Computed values

HSE12s predicts that Hf3SeTe5 (space group P3m1) has a N(E) within ~0.2 eV of E_F of 0.145 states/eV per atom.